Calculated properties

Q: What does r²SCAN give for CdIn2GeN4 (I-42m)?
A: The hole mass in the heaviest direction is 1.14 mₑ, the holes' distance to the next band at their edge is 0.17 eV, the holes' least distance to the next band, among the states near their edge is 0.09 eV and the distance from the holes' edge to the other spin's is 0.00 eV.